First-principles data

Formula; Case; Functional; Remark; Result
α-cristobalite SiO2(101) with a single-silanol density of 4.9 nm⁻²; "reaction La-O-H* + Sn(NMe2)4 → La-O-Sn(NMe2)3* + HNMe2 (next cycle's ligand exchange; following O-H* + LaCp3 → O-La(C5H5)2* + CpH and then O-La(C5H5)2* + H2O → O-La(C5H5)(OH)* + CpH and then O-La(C5H5)(OH)* + H2O → O-La(OH)2* + CpH; the grafted La is bonded to two O and two OH of the surface), periodic cell with a 1.63 nm² cross section"; r2SCAN+rVV10; "the reference surface relaxed to a lower form; the starting fragment isn't quite the equation's"; "highest occupied level of the slab (after the step, with any gaseous product gone, relative to vacuum) -5.06 eV; lowest unoccupied level of the slab (after the step, with any gaseous product gone, relative to vacuum) -1.67 eV; change in the cell's outward dipole (after the step, with any gaseous product gone, from the surface before the step) 0.57 e Å"
Ge(110) surface with each topmost Ge atom bonded to one H atom; etch step (*Ge)(*GeH)2GeH + N2O(g) → (*Ge)(*GeH)GeH-O-*GeH + N2(g) (N2O inserting O into the Ge-Ge chain bond), periodic slab with a lateral area of 1.36 nm²; r2SCAN+rVV10; its k-points omit Γ, so the gap may be too wide; "highest occupied level of the slab (before the step, relative to vacuum) -4.97 eV; lowest unoccupied level of the slab (before the step, relative to vacuum) -2.84 eV; highest occupied level of the slab (after the step, with any gaseous product gone, relative to vacuum) -5.14 eV; lowest unoccupied level of the slab (after the step, with any gaseous product gone, relative to vacuum) -3.04 eV"